TASK gives N on O's site near the interface of amorphous Al2O3 on amorphous InGaZnO4 (0.6 Å into the amorphous InGaZnO4 from interface 2, at a site bonded to 1 Al + 1 Ga + 1 In) (remark: one site in one model; a metastable level in HSE06; includes a wider rearrangement of the stack; not converged with the cell's size; an unsure charge correction; its depth differs with its charge; the same calculation in HSE06 missed its lab check) a transition level above valence band of amorphous InGaZnO4 (+5/+4) of 1.45 eV and a transition level above valence band of amorphous InGaZnO4 (+4/+3) of 1.35 eV.

ωB97M-V/SMD//B3LYP-D4 gives the aqueous cleavage of the Si-O bond of Si(CH3)(OH)2-OH (a cluster model of a low-k organosilicate) by OH⁻ (3 further explicit waters, etchant at 1 mol/L, associative path) (remark: this method missed its lab check) an electronic energy of the reactant complex relative to the separated reactants of -78.7 kJ/mol, an electronic energy of the first transition state relative to the separated reactants (Si-O forms) of -26.5 kJ/mol, an electronic energy of the intermediate relative to the separated reactants (adduct) of -47.7 kJ/mol, an electronic energy of the second transition state relative to the separated reactants (Si-O breaks) of -26.2 kJ/mol and an electronic energy of the product complex relative to the separated reactants of -78.4 kJ/mol.